Formula & System & Functional & Born effective charge Z* of Ta (average) [e] & Born effective charge Z* of Hf (average) [e] & Born effective charge Z* of Zr (average) [e] & Born effective charge Z* of Mg (average) [e] & Born effective charge Z* of O (average) [e] \\
\hline
Mg-Ta co-doped m-Hf0.5Zr0.5O2 (P21/c), 3.12 cat% Mg and 6.25 cat% Ta & stress-free, one quasi-random Zr15Hf14Ta2MgO64 cell & r2SCAN+rVV10 & 6.22 & 5.19 & 5.26 & 2.40 & -2.60 \\